Simulation summary

PBEsol ΔSCF on r2SCAN+rVV10 geometries predicts that a surface Zr atom (bonded to 6 O, and to As of the adsorbate; 1.6 Å below the adsorbate-free surface's top heavy atom) beside intact adsorbed AsH3 on hydroxylated monoclinic ZrO2(-111) surface (4.5 bridging OH/nm²) (adsorption density 0.75 nm⁻²) (remark: its lab check passed, but had no case like this; its calibration, in a metal, may not carry over; less sure for a transition metal in a compound) has a core-level Zr 3d5/2 binding energy (from the vacuum level of the adsorbate-free surface, calibrated to one measured line) of 185.54 eV.